{"formula": "aminated (001)-oriented monoclinic HfO2 with surface densities of 3.8 nm⁻² for bridging NH2 and 3.8 nm⁻² for bridging OH", "case": "Br atom (bonded to Hf of the surface; accepting an H bond from N, accepting 2 H bonds from O) of reacted HBr (split into Br (on Hf) and H (on O)), surface coverage 0.95 nm⁻²", "xc": "r2SCAN ΔSCF on r2SCAN+rVV10 geometries", "remark": "not checked against measurements; the surface is metastable, as it has a lower form; other products may be lower", "core-level Br 3d5/2 binding-energy shift (relative to Br bonded to H in gaseous HBr) [eV]": -4.52, "initial-state part of the Br 3d5/2 shift (relative to Br bonded to H in gaseous HBr) [eV]": -2.21, "final-state (screening) part of the Br 3d5/2 shift (relative to Br bonded to H in gaseous HBr) [eV]": -2.31}
{"formula": "β-Si3N4(0001) termination carrying 6.0 NH2 + 6.0 NH per nm²", "case": "Br atom (in Br3Hf; bonded to Hf; accepting an H bond from N; one of 3 alike) of the adsorbed product of the step N-H* + HfBr4 → N-HfBr3* + HBr, surface coverage 0.67 nm⁻²", "xc": "HSE06 ΔSCF on r2SCAN+rVV10 geometries", "remark": "not checked against measurements; the product may have lower forms", "core-level Br 3d5/2 binding-energy shift (relative to Br bonded to Hf in gaseous HfBr4) [eV]": -4.17}
{"formula": "dehydrated a-SiO2 (strained, exposed Si sites, 1.4 free OH nm⁻²)", "case": "Br atom (bonded to Si of the surface; accepting an H bond from O) of reacted HfBr4 (split into Br3Hf (on O and Si) and Br (on Si)), surface coverage 0.69 nm⁻²", "xc": "r2SCAN ΔSCF on r2SCAN+rVV10 geometries", "remark": "not checked against measurements; one small patch, and a learned potential made the glass; the surface is metastable, as it has a lower form; other products may be lower", "core-level Br 3d5/2 binding-energy shift (relative to Br bonded to Hf in gaseous HfBr4) [eV]": -0.29, "initial-state part of the Br 3d5/2 shift (relative to Br bonded to Hf in gaseous HfBr4) [eV]": -0.02, "final-state (screening) part of the Br 3d5/2 shift (relative to Br bonded to Hf in gaseous HfBr4) [eV]": -0.27}
{"formula": "bare Cu(111) slab", "case": "Br atom (bonded to 3 Cu of the surface) of adsorbed atomic Br, surface coverage 1.14 nm⁻²", "xc": "r2SCAN ΔSCF on r2SCAN+rVV10 geometries", "remark": "not checked against measurements", "core-level Br 3d5/2 binding-energy shift (relative to Br bonded to H in gaseous HBr, after adding the adsorbate-free surface's work function) [eV]": -3.77, "initial-state part of the Br 3d5/2 shift (relative to Br bonded to H in gaseous HBr, after adding the adsorbate-free surface's work function) [eV]": 0.24, "final-state (screening) part of the Br 3d5/2 shift (relative to Br bonded to H in gaseous HBr, after adding the adsorbate-free surface's work function) [eV]": -4.01}
{"formula": "Ru(0001), with a quarter layer of O in hcp hollows (2×2)", "case": "Br atom (in Br2Si; bonded to Si) of reacted SiBr4 (split into Br2Si (on O and Ru) and 2 × Br (on Ru)), coverage 0.99 per nm²", "xc": "RPBE ΔSCF on r2SCAN+rVV10 geometries", "remark": "not checked against measurements; other products may be lower", "core-level Br 3d5/2 binding-energy shift (relative to Br bonded to Si in gaseous SiBr4, after adding the adsorbate-free surface's work function) [eV]": -2.58}
{"formula": "hydroxylated α-Al2O3(0001), with 15.3 bridging OH per nm²", "case": "Br atom (bonded to Sn; accepting an H bond from O; one of 4 alike) of intact adsorbed SnBr4, coverage 0.73 per nm²", "xc": "r2SCAN ΔSCF on r2SCAN+rVV10 geometries", "remark": "not checked against measurements; a bond of the surface opens; less sure, as electrons probably drifted into a level that the hole pulls down", "core-level Br 3d5/2 binding-energy shift (relative to Br bonded to Sn in gaseous SnBr4) [eV]": -2.63, "final-state (screening) part of the Br 3d5/2 shift (relative to Br bonded to Sn in gaseous SnBr4) [eV]": -0.95}
{"formula": "bare RuAl(110)", "case": "Br atom (bonded to Ti, and to Ru of the surface; one of 4 alike) of intact adsorbed TiBr4, coverage 1.00 per nm²", "xc": "RPBE ΔSCF on r2SCAN+rVV10 geometries", "remark": "not checked against measurements; partly dissociated, with a bond stretched by over 18%; at best metastable, as a reacted form is lower", "core-level Br 3d5/2 binding-energy shift (relative to Br bonded to Ti in gaseous TiBr4, after adding the adsorbate-free surface's work function) [eV]": -2.42}
{"formula": "bare Mo(110) slab", "case": "Br atom (bonded to H, and to 2 Mo of the surface) of intact adsorbed HBr, surface coverage 0.89 nm⁻²", "xc": "r2SCAN ΔSCF on r2SCAN+rVV10 geometries", "remark": "not checked against measurements; at best metastable, as a reacted form is lower", "core-level Br 3d5/2 binding-energy shift (relative to Br bonded to H in gaseous HBr, after adding the adsorbate-free surface's work function) [eV]": -1.72, "initial-state part of the Br 3d5/2 shift (relative to Br bonded to H in gaseous HBr, after adding the adsorbate-free surface's work function) [eV]": 2.28, "final-state (screening) part of the Br 3d5/2 shift (relative to Br bonded to H in gaseous HBr, after adding the adsorbate-free surface's work function) [eV]": -4.00}